Simulation summary

tetragonal Al8SrBa (space group No. 123), (1,1) superlattice | AM05 (remark: doubtful: it includes the strain energy of another functional's geometry) | E_form: -0.19 eV atom⁻¹
zirconium disulphide (ZrS2), two-dimensional crystal, bilayer, one layer rotated by 180°, S over deeper-lying S | PBE+D3(BJ) | ionization potential: 6.34 eV
hexagonal WHfN2 (space group No. 187) | MACE-MPA-0 (machine-learned potential) | E_form: -0.77 eV atom⁻¹
ZrTiN (space group Pmn21) | GGA-PBE | cell parameter a: 3.174 Å | lattice parameter b: 5.196 Å | c lattice constant: 5.196 Å | volumetric mass density: 5.934 g/cm³ | mean nearest-neighbour (NN) spacing: 2.152 Å | average bond length from Zr to its 3 closest atoms: 2.257 Å
tungsten(IV) selenide (WSe2), two-dimensional crystal | rev-vdW-DF2 | cell parameter a: 3.300 Å | mean nearest-neighbour (NN) spacing: 2.544 Å | out-of-plane distance between the outermost atoms: 3.372 Å
hexagonal YGe2 (space group No. 191) | optB88-vdW | electronic DOS in a window of about ±0.4 eV centered on the Fermi energy: 0.463 states/eV per atom
orthorhombic NbTaAsP (space group No. 44), (3,3) superlattice | GGA-PBEsol | average bond length from Ta to its 6 closest atoms: 2.563 Å
WSSe, two-dimensional crystal, parallel bilayer, S-on-W stacking | PBE+D3(BJ) | cell parameter a: 3.218 Å | mean nearest-neighbour (NN) spacing: 2.454 Å | out-of-plane distance between the outermost atoms: 9.473 Å | distance between the centres of the two layers: 6.212 Å
CsSc2CAs (space group P4mm) | PET-OMAD-S (machine-learned potential) | K_0: 33 GPa
GeSb2Se4, sheet, two layers, parallel, Se over a deeper Se | rev-vdW-DF2 | cell parameter a: 4.005 Å | mean nearest-neighbour (NN) spacing: 2.788 Å | out-of-plane distance between the outermost atoms: 23.57 Å | distance between the centres of the two layers: 13.11 Å
tetragonal Cu2CeSiGe (space group No. 107) | SevenNet-l3i5 (machine-learned potential) | mean atomic volume: 16.9 Å^3/atom
monoclinic Pb4TeSSe2 (space group No. 11), (2,2) superlattice | revPBE (remark: doubtful) | direction-averaged hole mass m_h (harmonic mean): 0.115 m_e